{"compound": "trigonal discandium carbide (0001)/tetragonal BaZrN2(001) stack", "method": "r2SCAN+rVV10", "remark": "this method failed a lab check: work of separation", "work of separation (WoS) [J/m²]": 0.42}
{"compound": "P42/n Zr3Ge(110) on P63/mmc MoS2(0001)", "method": "r2SCAN+rVV10 with HSE06 band edges", "remark": "this method failed a lab check: a barrier's change between two metals on one substrate", "n-type SBH [eV]": 0.63, "p-type SBH [eV]": 0.82}
{"compound": "cubic titanium carbide (100)/fcc nickel(100) stack", "method": "r2SCAN+rVV10", "work of separation (WoS) [J/m²]": 3.57, "minimum distance across the interface d_min [Å]": 1.97, "CPD [eV]": -0.43}
{"compound": "hexagonal lanthanum(0001)/hexagonal molybdenum disulfide (0001) interface", "method": "r2SCAN+rVV10 with HSE06 band edges", "remark": "this method failed a lab check: a barrier's change between two metals on one substrate", "n-type SBH [eV]": 0.49, "p-type SBH [eV]": 0.95}
{"compound": "cubic BaNbO3(111)/rhombohedral antimony(0001) stack", "method": "r2SCAN+rVV10", "work of separation (WoS) [J/m²]": 1.78, "minimum distance across the interface d_min [Å]": 2.84, "CPD [eV]": -0.15}
{"compound": "a-Ca0.7Y0.3O1.15/4H-SiC gate stack", "method": "dielectric-dependent PBE0", "remark": "a learned potential made the glass", "calculated electronic band gap of the insulating layer [eV]": 5.144}
{"compound": "a-Ta0.6Si0.4O1.4N0.6/4H-SiC gate stack", "method": "r2SCAN with hybrid band edges", "remark": "a learned potential made the glass; this method failed a lab check: barrier for electrons", "conduction-band offset ΔEc (Ta0.6Si0.4O1.4N0.6 minus 4H-SiC) [eV]": 0.091}
{"compound": "TaNi2 on ZnO(000-1)", "method": "r²SCAN", "interfacial energy [J/m²]": -0.69}
{"compound": "hexagonal molybdenum disulfide (0001)/tetragonal germanium dioxide (110) stack", "method": "r2SCAN+rVV10", "work of separation (WoS) [J/m²]": 0.36, "minimum distance across the interface d_min [Å]": 3.03, "interfacial dipole [eV]": -0.08}
{"compound": "titanium carbide/silicon(001) metal-semiconductor junction", "method": "r2SCAN with HSE06 band edges", "remark": "this method failed its lab check", "n-type SBH [eV]": 0.24, "p-type SBH [eV]": 0.88}
{"compound": "Ba3Ti/a-HfSiO4 interface", "method": "r2SCAN with HSE06 band edges", "remark": "a learned potential made the glass; doubtful", "p-type SBH [eV]": 5.204}
{"compound": "a-Nb0.9Mg0.1O2.01N0.22/gallium nitride gate stack", "method": "r2SCAN with hybrid band edges", "remark": "a learned potential made the glass", "valence-band offset ΔEv (barrier for holes from GaN into Nb0.9Mg0.1O2.01N0.22) [eV]": 0.60}
{"compound": "film of orthorhombic disilicon dinitride oxide (110) on X1-La2SiO5(010)", "method": "r2SCAN+rVV10 with HSE06 band edges", "band offset VBM(Si2N2O) − VBM(La2SiO5) [eV]": 0.31, "band offset CBM(Si2N2O) − CBM(La2SiO5) [eV]": 0.72}
{"compound": "tetragonal pentamolybdenum trisilicide (110)/cubic indium phosphide (110) stack", "method": "r2SCAN+rVV10", "remark": "this method failed a lab check: work of separation", "work of separation (WoS) [J/m²]": 2.49}
{"compound": "P2/c ScTaO4(11-1) on Pmn21 AgCu2PS4(010)", "method": "r2SCAN+rVV10", "work of separation (WoS) [J/m²]": 0.60, "minimum distance across the interface d_min [Å]": 2.02, "interfacial dipole [eV]": -0.08}
{"compound": "P63/mmc Ti3SiC2(10-12) on Fm-3m Al(100)", "method": "r2SCAN+rVV10", "work of separation (WoS) [J/m²]": 2.68, "minimum distance across the interface d_min [Å]": 1.98, "CPD [eV]": 0.27}
{"compound": "Fdd2 TiP2S6(100) on Cmcm Ta3N5(110)", "method": "r2SCAN+rVV10 with HSE06 band edges", "band offset VBM(TiP2S6) − VBM(Ta3N5) [eV]": -1.12, "band offset CBM(TiP2S6) − CBM(Ta3N5) [eV]": -1.03}
{"compound": "Ta3Au/a-HfO2 interface", "method": "r²SCAN", "remark": "a learned potential made the glass; this method failed a lab check: effective work function on HfO₂", "Φm,eff [eV]": 3.862}
{"compound": "PdSn4 on CdZnTe2(001)", "method": "r²SCAN", "interfacial energy [J/m²]": 0.39}
{"compound": "ScCu2Ga/β-Ga2O3(001) metal-semiconductor junction", "method": "r2SCAN with HSE06 band edges", "remark": "this method failed its lab check", "n-type SBH [eV]": -0.05, "p-type SBH [eV]": 4.24}
{"compound": "PtSn/diamond(111) metal-semiconductor junction", "method": "r2SCAN with HSE06 band edges", "remark": "this method failed its lab check", "n-type SBH [eV]": 3.96, "p-type SBH [eV]": 1.33}
{"compound": "Se_Si substitutional defect at the Si(110)/C49-TiSi2(021) interface", "system": "1.19×10¹⁴ cm⁻²", "method": "HSE06", "remark": "another sort of site lies lower; an idealized interface; the same calculation in r2SCAN failed its lab check", "Schottky barrier height change for electrons relative to the clean interface [eV]": -0.28}
{"compound": "hafnium monosilicide/aluminum arsenide (001) metal-semiconductor junction", "method": "r2SCAN with HSE06 band edges", "remark": "this method failed a lab check: a barrier's change between two contacts on one III–V crystal; this method failed a lab check: a barrier's change between two nitrides or other such compounds on Si or Ge", "n-type SBH [eV]": 1.02, "p-type SBH [eV]": 0.97}
{"compound": "molybdenum(110) bonded to TiO2-terminated cubic perovskite-type barium titanate (001)", "method": "r2SCAN+rVV10", "remark": "this method failed a lab check: a work of adhesion's change between two substrates", "interfacial cleavage energy [J/m²]": 2.36, "adhesion energy Wad (capped at twice the metal's surface energy) [J/m²]": 2.36, "wetting angle [degrees]": 108}